When the (0001) RbBC7 surface [P-6m2] is calculated with r2SCAN+rVV10 (remark: may be polar), the specific surface energy is 0.6 J m⁻².
We ran DFT (r2SCAN) on Cu2In [Fd-3m] and found that its density is 9.17 g/cm³, its cohesive energy of the solid is 3.43 eV atom⁻¹ and its density of states at the Fermi energy is 0.221 per eV per atom.
When MoPt3P5 [Pnma] is calculated with r2SCAN+rVV10, the magnetic moment per atom is 0.0 μB per atom.
We ran r2SCAN+U on tetragonal spinel CoV2O4 and found that its shear modulus G is 68 GPa and its Young's modulus is 181 GPa.
We ran r2SCAN+rVV10 on Sc3RhO6 [Ia-3] and found that its formation energy from the elements is -3.2 eV atom⁻¹.
We ran DFT (r2SCAN) on 2H-BaNiO3 [P63/mmc] and found that its density is 6.13 g/cm³, its energy relative to competing phases is -106 meV/atom and its cohesive energy of the solid is 5.00 eV atom⁻¹.
When RbVP2O7 [P2_1/c] is calculated with r2SCAN+U, the shear modulus G is 42 GPa and the Young's modulus is 103 GPa.
We ran DFT (r2SCAN) on Sm2YCuO5 [P21/m] and found that its mean atomic volume is 15 A^3/atom.